DFT results

V₂AlZn₅ (space group C222) | PBEsol | magnetic moment per atom: 0.56 Bohr magnetons per atom
MnGaO₃ (space group P6₃/mmc), at the lattice parameters of NiGaO₃ | r2SCAN | magnetic moment per atom: 0.80 Bohr magnetons per atom